Simulation summary

crystal, symmetry, case, method, result, experiment
witherite (barium carbonate), #62, -, PBE, theoretical least direct gap 4.65 eV, -
LiCa2GdS4, #139, -, r2SCAN, theoretical least direct gap 2.62 eV, -
SrN (strontium mononitride), #189, no spin, r2SCAN+rVV10, theoretical least direct gap 0.96 eV, -
Cu2SiSe3, #44, -, HSE06, theoretical least direct gap 0.66 eV; density 5.16 g/cm³, "Cu2SiSe3 (β, monoclinic, Cc): density 5.15 g/cm³"
PTeO4F, #85, -, HSE06, theoretical least direct gap 5.84 eV, -
RbSnI3, Pm-3m, -, HSEsol, theoretical least direct gap 0.45 eV; density 4.18 g/cm³; energy above competing phases 42 meV/atom, -
K2NaAlP2, #72, -, HSE06, theoretical least direct gap 2.74 eV, -
LiPbLuF6, #174, -, HSE06, theoretical least direct gap 5.58 eV; density 7.16 g/cm³; energy above competing phases 86 meV/atom, -
MgMn2Ti3O8, #166, -, r2SCAN, theoretical least direct gap 0.34 eV, -
Tl3TaS4, #215, -, HSE06, theoretical least direct gap 4.14 eV, Tl3TaS4 (I-43m): optical gap 2.6 eV (optical transmittance edge)
Bi2Si2O7, #2, -, HSE06, theoretical least direct gap 4.92 eV, -
PbVO3, P4mm, -, r2SCAN+U, theoretical least direct gap 1.86 eV, -